Calculated properties

| formula | space group | case | method | work function [eV] |
|---|---|---|---|---|
| NiAg | Pm3̄m | (110) facet, 12.7 Å thin film | PBEsol | 4.8 |